Simulation summary

| Compound | Space group | Method | Result |
|---|---|---|---|
| orthorhombic BaS<sub>3</sub>Te (110) surface | Pnma | r2SCAN+rVV10 | surface energy σ 0.4 J/m² |
| hexagonal niobium ditelluride (0001) surface | P6<sub>3</sub>/mmc | r2SCAN+D4 | surface energy σ 0.1 J/m² |
| BaNiF6 | R-3m | r2SCAN meta-GGA | ΔE<sub>f</sub> -2.8 eV per atom |
| Hf3ZrN4 | Cmmm | r2SCAN meta-GGA | volume 12 Å³/atom |